Calculated properties

ordered W0.25Mo0.75Te2 in Imm2 was studied in rev-vdW-DF2 (remark: doubtful), where its mean electron effective mass equals 0.48 m_e.

Within GGA-PBEsol, V2SeS in Pmmn is found to have a longest distance from S to its first shell of neighbours of 2.318 Å.